harmonic transition-state theory on optB88-vdW//rev-vdW-DF2 gives the reaction Ir(C2H4)2(Cp)* → Ir(C2H4)2* + (Cp)* on Ir(111) precovered with 1.9 (Cp) per nm² (slab cell with a surface area of 1.61 nm²) (remark: the same calculation in rev-vdW-DF2 missed its lab check on clean surfaces' barriers; the layer has a lower arrangement that the search missed; the path may rise further; only an estimate, as no saddle converged; may be too fast, as any rise to the separated fragments isn't counted) a lg(k_fwd/s⁻¹) at 200 °C of 2.7, a lg(k_fwd/s⁻¹) at 300 °C of 4.4 and a lg(k_fwd/s⁻¹) at 400 °C of 5.6.

rev-vdW-DF2 predicts that the elementary step HCOOH* → CHOH* + O* on Mo(321) precovered with 2.4 cyclopentadienyl groups per nm² (slab cell with a surface area of 1.67 nm²) (remark: the layer has a lower arrangement that the search missed) has a d(O–C) at the transition state for the bond being cleaved of 1.77 angstrom, a rigid-slab imaginary frequency at the first-order saddle point, given as a positive number of 282 cm⁻¹, a net QTAIM charge on the adsorbate in the transition state of -1.16 e and a ZPE(TS) − ZPE(reactant state) of -0.02 eV.

r²SCAN+rVV10 predicts that polar orthorhombic (Pca21) Hf0.25Zr0.75O2 with Ti on 3.12% of the cation sites (stress-free, single Zr24Hf7TiO64 special quasirandom structure, collective polarization reversal through the Pbcm intermediate with oxygen crossing the cation planes) (remark: not checked against measurements) has a ferroelectric switching barrier of 131.8 meV per formula unit, an E_reversed − E_initial (dopants fixed in place) of 0.1 meV per formula unit and a ½ΔP on switching, c-axis component of 67.6 μC/cm2.

LAK on r²SCAN geometries predicts that the nearest metal to an H on metal at an O vacancy holding one H (charge -1; with two electrons trapped on metals) in amorphous In-Ga-Zn-O (In:Ga:Zn = 4:1:1) (remark: such values missed their lab check, which had only other elements; a learned potential made the glass; most sites may ionize in a larger cell; some sites aren't minima in HSE06; some sites include a lasting rearrangement of the glass; most sites are probably less stable than at charge +1) has a ¹¹⁵In NMR quadrupolar coupling magnitude abs(C_Q), averaged over 13 In sites of 269 MHz, a minimum magnitude of the ¹¹⁵In quadrupolar coupling constant C_Q over 13 In sites of 88 MHz, a largest absolute ¹¹⁵In quadrupole coupling constant C_Q among 13 sites where the atom is In of 453 MHz, a spread (1 s.d.) in the absolute value of the nuclear quadrupole coupling constant C_Q of ¹¹⁵In among 13 sites where the atom is indium of 114 MHz, a ¹¹⁵In NQCC magnitude abs(C_Q), averaged over the 4 sites where it is bonded to 4 O and 1 H of 296 MHz and a ¹¹⁵In NQCC magnitude abs(C_Q), averaged over the 8 sites where it is bonded to 5 O and 1 H of 241 MHz.

DD-r²SCAN gives Se on Si's site next to interstitial Ni in diamond cubic Si (space group Fd-3m) (net spin 0 μB at charge +2 and 1 μB at charge +1) (remark: such values missed their lab check) a vertical PL energy, conduction band electron captured by the defect at q = +2 of 0.71 eV, a vertical photoionization energy for electron emission from charge state +1 of 0.82 eV, an E_em^vert (h⁺ capture, initial q = +1) of 0.33 eV and an optical ionization energy (vertical) for hole detrapping from charge +2 of 0.44 eV.

PBE0-D3(BJ)//ωB97X-D3(BJ) gives the gas-phase reaction between Pt(acac)2 and SiH2Cl2 that forms PtH(acac) and SiHCl2OC(CH3)(CHC(CH3)(O)) (acac: acetylacetonate) (remark: not checked against measurements) a Δ_rH(298 K) of 91.1 kJ/mol.

DFT-r2SCAN predicts that iridium interstitial in amorphous GeSe2 (cell average, taking the minimum-energy configuration from each cell) (remark: not checked against measurements; a learned potential made the glass; the guest binds to a flaw of the glass in some cells) has a transition level ε(+1/0) measured from the VBM of 0.52 eV and a transition level ε(0/-1) measured from the VBM of 0.63 eV.

r²SCAN+rVV10 gives the etch step (*NH)Si(CH3)3 + HCl(g) → *NH2 + SiCl(CH3)3(g) (HCl breaking the last Si-N back bond) on α-cristobalite SiO2(101) surface with 4.9 single silanols/nm² (A_cell = 1.63 nm²) (remark: the saddle covers only a later part of the step; charges from the smooth valence density) a Bader charge Q_B (reacting N, TS) of -1.66 e, a Bader charge Q_B (reacting Si, TS) of 2.72 e, a Bader charge Q_B (reacting Cl, TS) of -0.74 e and a Bader charge Q_B (reacting H, TS) of 0.50 e.

ωB97M-V/C-PCM//B3LYP-D4 gives the transformation of Si(OH)2(CH3)(OSiH3) plus H2O2 into Si(OH)2(OCH3)(OSiH3) plus H2O under aqueous conditions (undissociated species, c = 1 mol/L, pure H2O as implicit solvent only) (remark: checked against only a few measurements) a G(products) − G(reactants) at 25 °C of -328.5 kJ/mol.

DFT-r2SCAN gives the Al_Zn-Vac_Te complex in cubic zinc telluride (charge +1, Cs symmetry, local vibrational mode: the 3rd highest of 4) (remark: the structure may be metastable in r2SCAN) a harm. freq. of 237 cm⁻¹ and a vibrational wavenumber in the harmonic approximation using a cell with 64 sites and a single k point of 236 cm⁻¹.

PBEsol ΔSCF on r²SCAN+rVV10 geometries predicts that a Cl atom (in Cl2OW; bonded to W, and to Al of the surface) of reacted WOCl4 (split into Cl2OW (on Al and O) and 2 × Cl (on Al)) on clean α-Al2O3(0001) slab (surface coverage 0.73 nm⁻²) (remark: not checked against measurements; other products may be lower) has a Cl 2p3/2 BE shift (reference: Cl attached to W in WOCl4 vapor) of -1.02 eV.

harmonic transition-state theory on RPBE//rev-vdW-DF2 predicts that the reaction CH2NH* → CH2N* + H* on Si/Ti-terminated Ti5Si3(0001) (remark: the program warned about an electronic state) has a lg(k_fwd/s⁻¹) at 200 °C of 9.5, a lg(k_fwd/s⁻¹) at 300 °C of 10.3, a lg(k_fwd/s⁻¹) at 400 °C of 10.8, a log10 of the reverse rate constant in s⁻¹ at 300 °C, per site at unit coverages of -4.7 and a log10 of the reactive sticking coefficient at 300 °C of 0.0.

RPBE + defect scattering theory predicts that the C_i-Vac_Au complex in gold (space group Fm-3m) has a dilute-limit defect resistivity per at.% of 10.4 μΩ cm per at.%.

r²SCAN+rVV10 gives BaZrO3 perovskite (2 Bi_Ba + 1 Ba vacancy per 8 f.u.) (minimum-energy configuration among those examined, no residual stress, sp. gr. P4mm) (remark: not checked against measurements) a calculated energy band gap of 3.99 eV.

r²SCAN on HSE06 geometries gives Si on C's site in 3C-SiC (space group F-43m) (3C polytype, charge +1, spin 1/2, about Cs symmetry, nucleus: Si with 4 Si at 2.16 to 2.24 Å, part of the defect and with the most spin) a ∫(ρ↑ − ρ↓) dV over the atom's Voronoi cell of 0.220 electrons.

DFT-PBEsol predicts that perovskite-type BaTiO3 incorporating 1 Sc on the Ti sublattice and 1 H in the interstices per 8 formula units (0 K clamped monodomain response, lowest-energy atomic arrangement found, zero-stress geometry in P1, axes a_pc ≤ b_pc ≤ c_pc) (remark: the same calculation in r2SCAN+rVV10 missed its lab check; functionals disagree over twofold along one direction; the cell is polar, so this may be a frozen ferroelectric's response) has an average static dielectric constant of 52.0, an ε_s along a of 76.8, a static permittivity in the b direction of 47.2 and a static dielectric tensor component ε_cc of 32.2.

LDA on r²SCAN+rVV10 geometries gives a slab model of the monoclinic ZrO2 (111) surface (P21/c, free-standing, 6 cation layers) (bare, doped with 2 N for O and 1 O vacancy per 49 Å² cell, dopants in the middle layers) (remark: not checked against measurements) an energy of solution of nitrogen from NH3, releasing H2O of 3.163 eV per N and an absolute value of the change in the vacuum potential jump on dopant incorporation of 0.00 eV.

LAK on r²SCAN geometries predicts that a Ga atom (neighbours O at 1.82, 1.82 and 1.87 Å; H at 1.66 Å; nearest metal Ga at 3.05 Å; 1.66 Å from the defect) at an O vacancy holding one H (charge +1; as H on metal; the missing O was bonded to 2 Ga and 1 Zn; nearest metals Ga at 1.8 Å, Zn at 2.0 Å, Ga at 2.8 Å, Ga at 3.5 Å and Ga at 3.6 Å) in a-Ga-Zn-O (cation ratio Ga:Zn = 1:1) (remark: such values missed their lab check; a learned potential made the glass) has a C_Q(⁷¹Ga) of -12.0 MHz and an electric field gradient asymmetry parameter of 0.44.

DFT-r2SCAN gives AlP (F-43m) with S on 6.25% of the P sites (1.5×10²¹ cm⁻³) (periodic array of neutral dopants, at the undoped r2SCAN lattice, no spin-orbit coupling) (remark: the same calculation in HSE06 missed its lab check) a calculated shift in bandgap energy from the undoped to the doped crystal (host-like band edges) of 0.047 eV.

transition-state theory with Eckart tunneling on ωB97M-V//ωB97X-D3(BJ) predicts that the homogeneous gas-phase protolytic reaction between W(OH)3F3 and H2O producing W(OH)4F2 and HF (remark: this method missed its lab check on rates) has a log₁₀ reaction probability per collision (100 °C, high-pressure limit) of -13.3, a log₁₀ reaction probability per collision (200 °C, high-pressure limit) of -11.6, a log₁₀ reaction probability per collision (300 °C, high-pressure limit) of -10.4 and a log₁₀ reaction probability per collision (400 °C, high-pressure limit) of -9.6.

r²SCAN on an unrelaxed geometry taken from a crystal gives gaseous Mn(C4H11NO)(acac)2 (C4H11NO has SMILES CN(C)CCO) (from the P-1 polymorph, 2 formula units per primitive cell) an E[S = 3/2] − E[S = 5/2] of 157 kJ/mol and an E[S = 1/2] − E[S = 5/2] of 193 kJ/mol.

DFT-HSE06 gives interstitial H in amorphous In-Mg oxide (In:Mg = 5:1) (remark: a learned potential made the glass; not checked against measurements; the RPA puts such levels lower in energy) an inter-sample SD of the (+1/-1) defect transition level from each charge state's minimum-energy site (non-hydride configurations excluded at q = -1) of 0.10 eV.

RPBE//r²SCAN+rVV10 gives the etch reaction LaCl3(s) + 3 Htfac(g) → La(tfac)3(g) + 3 HCl(g) (tfac = trifluoroacetylacetonate) of LaCl3 bulk (space group P63/m) (remark: only r2SCAN+rVV10 has a lab check's verdict) a net reaction energy per atom removed of 0.97 eV.

DFT-r2SCAN gives GaN (P63mc) with Pb on 6.25% of the Ga sites (2.7×10²¹ cm⁻³) (periodic array of neutral dopants, at the undoped r2SCAN lattice, no spin-orbit coupling) (remark: not checked against measurements; its carriers are neither clearly free nor bound) a mean energy of the majority-spin Pb s level in the conduction band (above the valence band edge) of 2.49 eV, a bottom of the majority-spin Pb s level in the conduction band (above the valence band edge) of 2.28 eV, a top of the majority-spin Pb s level in the conduction band (above the valence band edge) of 2.71 eV, a filling of the majority-spin Pb s level in the conduction band of 76 % and a share on Pb of the majority-spin Pb s level in the conduction band of 32 %.